First-principles data

| formula | case | method | remark | electronic reaction energy [eV] | reaction free energy with each gas at 1 bar (200 °C) [eV] | reaction free energy with each gas at 1 bar (300 °C) [eV] | reaction free energy with each gas at 1 bar (400 °C) [eV] |
|---|---|---|---|---|---|---|---|
| reaction Mo(PhMe)2(g) + 6 H2(g) → Mo(s) + 7 C2H4(g) | - | r²SCAN+rVV10//rev-vdW-DF2 | this method missed its lab check, putting depositions too far uphill | 1.23 | 0.70 | 0.44 | 0.21 |
| reaction Pt(acac)2(g) + 6 N2H4(g) → Pt(s) + 6 HCN(g) + 4 CO(g) + 7 H2(g) + 6 NH3(g) | acac: acetylacetonate | RPBE//rev-vdW-DF2 | this method missed its lab check, putting depositions too far uphill | 4.24 | -9.31 | -11.62 | -13.94 |
| reaction Mo((CH3)3CN)2(N(CH3)2)2(g) + 2 SiH3CH3(g) → MoSi2(s) + 2 CH3C(CH2)CH3(g) + 2/3 CH2CCH2(g) + 2 CH3NCH2(g) + 20/3 H2(g) + N2(g) | - | optB88-vdW//rev-vdW-DF2 | this method missed its lab check, putting depositions too far uphill | 5.29 | -1.76 | -2.99 | -4.22 |
| reaction Sc(Me-amd)Cp2(g) + 1/2 Si2Cl6(g) → ScSi(s) + 2 CpH(g) + 2 C2H2(g) + N2(g) + 3 HCl(g) | Me-amd: N,N'-dimethylacetamidinate | rev-vdW-DF2 | this method missed its lab check, putting depositions too far uphill | 10.69 | 5.45 | 4.50 | 3.56 |
| reaction of gaseous TiBr₄ with 2 SiH₃Cl(g) to give solid TiSi₂, 4 HBr(g) and 2 HCl(g) | - | RPBE//rev-vdW-DF2 | this method missed its lab check, putting depositions too far uphill | 4.56 | 2.75 | 2.40 | 2.05 |
| the reaction Ru(CH2CHCHCH2)(PhEt)(g) + 8 N2O(g) → Ru(s) + PhEt(g) + 4 CO2(g) + 3 H2(g) + 8 N2(g) | PhEt: ethylbenzene | optB88-vdW//rev-vdW-DF2 | this method missed its lab check, putting depositions too far uphill | -20.10 | -25.70 | -26.69 | -27.69 |
| W(s) formation from WF₆(g) and 3 CH₃CH(CH₃)OH(g) with 3 CH₃C(CH₃)O(g) and 6 HF(g) as by-products | - | rev-vdW-DF2 | this method missed its lab check, putting depositions too far uphill | 4.96 | 0.92 | 0.16 | -0.60 |
| reaction Co(tmeda)Cl2(g) + 3 SiH3N(CH3)2(g) → CoSi2(s) + tmeda(g) + 3 HN(CH3)2(g) + SiCl2(g) + 3 H2(g) | tmeda: tetramethylethylenediamine | optB88-vdW//rev-vdW-DF2 | this method missed its lab check, putting depositions too far uphill | 0.07 | -2.27 | -2.74 | -3.21 |